DFT results

GGA-PBE predicts that B2 GdRh (at 4 GPa) has a DOS within ~0.2 eV of E_F of 0.615 states/eV per atom, an average v_F of 4.345 10⁵ m/s, a spin polarisation near the Fermi level of -5.42 % and a largest local spin magnetic moment μ_spin of 6.805 μB. GGA-PBEsol predicts that Cu3 Sn1 (space group P6_3/mmc, #194) (remark: doubtful) has a DOS within ~0.2 eV of E_F of 0.289 states/eV per atom. MS2 predicts that Be1 Pb2 Sr1 Ti1 (space group P4/nmm, #129) (+0.75% biaxial strain in the (001) plane) (remark: doubtful) has a DOS within ~0.2 eV of E_F of 0.438 states/eV per atom and a largest local spin magnetic moment μ_spin of 1.333 μB. SCAN predicts that La1 O5 Pb1 V2 (space group P4/mmm, #123) has a DOS within ~0.2 eV of E_F of 0.508 states/eV per atom, a spin polarisation near the Fermi level of 78.16 % and a largest local spin magnetic moment μ_spin of 1.528 μB. rev-vdW-DF2 predicts that B2 C1 Te1 (space group P3m1, #156) has a DOS within ~0.2 eV of E_F of 0.233 states/eV per atom and an average v_F of 6.124 10⁵ m/s. WC gives HfZrN2 (space group P4/mmm) (-3% biaxial strain in the (001) plane, other dimensions held) a DOS within ~0.2 eV of E_F of 0.288 states/eV per atom and an average v_F of 10.53 10⁵ m/s. GGA-PBE predicts that C1 Hf2 N3 Zr2 (space group R-3m, #166) (+3% biaxial strain in the (0001) plane) has a DOS within ~0.2 eV of E_F of 0.327 states/eV per atom, an elastic strain energy of 31.03 meV per atom and a mean in-plane normal stress in the tension-positive convention of 13.29 GPa. r2SCAN+D3(BJ) predicts that Ge1 N2 Zn1 (space group P-6m2, #187) (remark: doubtful) has a DOS within ~0.2 eV of E_F of 0.315 states/eV per atom. GGA-PBEsol gives O3 Pb1 Pt2 (space group Cmmm, #65) (on the lattice of PbPd2O3) a DOS within ~0.2 eV of E_F of 0.449 states/eV per atom. revPBE gives Al2NP (space group P-4m2) a DOS within ~0.2 eV of E_F of 0.071 states/eV per atom, a Hill shear modulus of 62.72 GPa, a VRH Young's modulus of 158.1 GPa, an elastic tensor component C11 of 196.6 GPa, an elastic tensor component C12 of 52.30 GPa and an elastic tensor component C13 of 85.44 GPa. rVV10 gives Br5 Cd2 Cl1 Fe1 (space group P3m1, #156) (on the lattice of Mg2FeClBr5) a DOS within ~0.2 eV of E_F of 0.347 states/eV per atom, a spin polarisation near the Fermi level of -100 % and a largest local spin magnetic moment μ_spin of 3.466 μB. r²SCAN gives L12 TiZn3 a DOS within ~0.2 eV of E_F of 0.739 states/eV per atom and an average v_F of 3.849 10⁵ m/s. GGA-PBEsol gives Cu6 Ir1 Pt1 (space group P-6m2, #187) a DOS within ~0.2 eV of E_F of 0.614 states/eV per atom. Experimentally, CoFe (CuZn type, Pm-3m) has an ordered moment of 3 μB (for Fe, ordered state). GGA-PBEsol predicts that CoFe (space group Pmm2) has a DOS within ~0.2 eV of E_F of 0.924 states/eV per atom, a spin polarisation near the Fermi level of -62.04 % and a largest local spin magnetic moment μ_spin of 2.593 μB. rev-vdW-DF2 predicts that Ag1 Au3 In2 (space group C2/m, #12) (at 4 GPa) (remark: doubtful: it relaxed to a cell whose proportions differ from the given one's by over 8%) has a DOS within ~0.2 eV of E_F of 0.272 states/eV per atom. r²SCAN predicts that O4 Ti1 W1 (space group Cmmm, #65) (-1.2% biaxial strain in the (001) plane) has a DOS within ~0.2 eV of E_F of 0.613 states/eV per atom.